DFT results

Q: What does RPBE ΔSCF on r2SCAN+rVV10 geometries give for a surface Mo atom (bonded to O and 10 Mo, and to N of the adsorbate; 1.0 Å below the adsorbate-free surface's top heavy atom) beside intact adsorbed aniline on Mo(110)-(2×1)-O (θ = 1/2, 3-fold hollow sites) (at a coverage of 0.89/nm²) (remark: its lab check passed, but had no case like this)?
A: The Mo 3d5/2 binding energy (referenced to the Fermi level, calibrated to one measured line) is 228.07 eV and the Mo 3d5/2 relative binding energy (substrate line set to zero) is 0.17 eV.